W3Ru (P2/m), +2.4% shear strain between [010] and [100] | GGA-PBE | D(E) averaged from about 0.2 eV below to about 0.2 eV above EF: 0.876 states/eV per atom | mean Fermi speed: 4.390 10⁵ m/s | energy relative to the unstrained structure: 3.073 meV/atom | tangential stress: 2.685 GPa
AuIn₈Sb (gold indium antimonide) (C222) | r²SCAN | D(E) averaged from about 0.2 eV below to about 0.2 eV above EF: 0.420 states/eV per atom
Ta3Nb2C5 (R-3m), +1% uniaxial strain along [11-20] | RPBE | D(E) averaged from about 0.2 eV below to about 0.2 eV above EF: 0.330 states/eV per atom
W2MoGeSi5 (Cm), +3% biaxial strain in the (001) plane | r²SCAN | D(E) averaged from about 0.2 eV below to about 0.2 eV above EF: 0.094 states/eV per atom | energy relative to the unstrained structure: 39.43 meV/atom | average in-plane normal stress (+ tensile, − compressive): 14.33 GPa
Ru2B3 (P63/mmc) | PW91 | D(E) averaged from about 0.2 eV below to about 0.2 eV above EF: 0.209 states/eV per atom
Ba-Cu compound BaCu (P6₃/mmc), biaxially strained by +2.4% in the (11-20) plane | GGA-PBE | D(E) averaged from about 0.2 eV below to about 0.2 eV above EF: 0.685 states/eV per atom | energy relative to the unstrained structure: 4.211 meV/atom | average in-plane normal stress (+ tensile, − compressive): 0.758 GPa
FeCoO₄ (iron cobalt oxide), sheet | rSCAN | D(E) averaged from about 0.2 eV below to about 0.2 eV above EF: 0.292 states/eV per atom | spin polarization around the Fermi energy: -99.06 % | maximum local spin moment: 2.361 μ_B
La₂Y₂Si₃ (lanthanum yttrium silicide) (P-6m2) | r²SCAN | D(E) averaged from about 0.2 eV below to about 0.2 eV above EF: 1.022 states/eV per atom